Calculated properties

PBEsol+D3(BJ) gives a freestanding sheet of Bi<sub>3</sub>SbTe<sub>6</sub> in Pm, no. 6 (thickness 1 layer) a calculated bandgap of 0.80 eV.